Simulation summary

Crystal & Space group & System & Theory & Remark & Total spin moment m$_{s}$ of the cell [μB] & Maximum atom-resolved spin moment [μB] \\
\hline
Ge3Si3N8 & R3 & In substituting for Ge, 1 in 6 & LDA & doubtful & 0.948 & 0.182 \\
NiFeSb & R3m & Au substituting for Ni, 1 in 8 & PBEsol & doubtful & 0.088 & 2.967 \\